DFT-PBE run on YInSc4Al2N8 [Cm] finished: mean distance from the Sc site to its 4 nearest neighbours = 2.112 Å
PET-OMAD-S (machine-learned potential) run on ordered InP0.25As0.5Sb0.25 [Cm] finished: volume = 29 Å³/atom